DFT results

| Formula | System | Theory | Remark | Monolayer thickness (top atom of the uncoated surface to top atom of the molecules, excluding H) [Å] |
|---|---|---|---|---|
| adsorbate-free rutile-type SnO2(110) | ordered monolayer of the alcohol C18H38O (R-OH → RO* + H*, R = octadecyl, H* on a surface anion), 2.33 × 10¹⁴ molecules/cm², 1 per cell | rev-vdW-DF2 | this kind of calculation missed its lab check; sensitive to the slab's thickness | 10.0 |
| bare Ni(111) | ordered monolayer of the carboxylic acid C13H10O2 (R-COOH → RCOO* + ½ H2, R = biphenyl-4-yl), 3.85 molecules per nm², 2 per cell | rev-vdW-DF2 | this kind of calculation missed its lab check | 10.1 |
| pristine Ta(110) | ordered monolayer of the phosphonic acid C11H25O3P (R-PO(OH)2 → RPO3H* + ½ H2, R = undecyl), 3.72 × 10¹⁴ molecules/cm², 2 per cell | rev-vdW-DF2 | this kind of calculation missed its lab check | 12.7 |
| bare GaN(10-10) | ordered monolayer of the alcohol C4H10O (R-OH → RO* + H*, R = butyl, H* on a surface anion), 3.04 molecules per nm², 1 per cell | rev-vdW-DF2 | this kind of calculation missed its lab check | 3.6 |
| bare NiAl(110) | ordered monolayer of the phosphonic acid C6H7O3P (R-PO(OH)2 → RPO3H* + ½ H2, R = phenyl), 4.33 molecules per nm², 2 per cell | rev-vdW-DF2 | this kind of calculation missed its lab check | 6.8 |
| bare (110) surface of RuAl | ordered monolayer of the carboxylic acid C12H22O2 (R-COOH → RCOO* + ½ H2, R = undec-10-enyl), 5.32 × 10¹⁴ molecules/cm², 2 per cell | rev-vdW-DF2 | this kind of calculation missed its lab check; r2SCAN+rVV10's magnetism here may be an artefact | 15.1 |
| pristine Cu(100) | ordered monolayer of the phosphonic acid C11H26NO3P (R-PO(OH)2 → RPO3H* + ½ H2, R = 11-aminoundecyl), 4.51 × 10¹⁴ molecules/cm², 2 per cell | rev-vdW-DF2 | this kind of calculation missed its lab check | 15.0 |
| pristine Rh(111) | ordered monolayer of the carboxylic acid C3H6O2 (R-COOH → RCOO* + ½ H2, R = ethyl), 5.36 × 10¹⁴ molecules/cm², 1 per cell | rev-vdW-DF2 | this kind of calculation missed its lab check | 4.3 |
| hydroxylated monoclinic ZrO2(-111), with 4.5 bridging OH per nm² | ordered monolayer of the silanetriol C18H40O3Si (O-H* + R-Si(OH)3 → O-Si(OH)2R* + H2O, R = octadecyl), 4.51 molecules per nm², 2 per cell | rev-vdW-DF2 | this kind of calculation missed its lab check; the silanes aren't cross-linked; includes a rearrangement of the surface | 19.4 |
| pristine Ir(111) | ordered monolayer of the carboxylic acid C5H10O2 (R-COOH → RCOO* + ½ H2, R = butyl), 4.49 × 10¹⁴ molecules/cm², 2 per cell | rev-vdW-DF2 | this kind of calculation missed its lab check | 6.9 |
| pristine Ru(0001) | ordered monolayer of the thiol C6H5F9S (R-SH → RS* + ½ H2, R = 1H,1H,2H,2H-perfluorohexyl), 2.65 × 10¹⁴ molecules/cm², 1 per cell | rev-vdW-DF2 | this kind of calculation missed its lab check | 7.9 |
| bare θ-TaN(0001), Ta termination | ordered monolayer of the phosphonic acid C4H11O3P (R-PO(OH)2 → RPO3H* + ½ H2, R = butyl), 4.48 × 10¹⁴ molecules/cm², 1 per cell | rev-vdW-DF2 | this kind of calculation missed its lab check | 7.3 |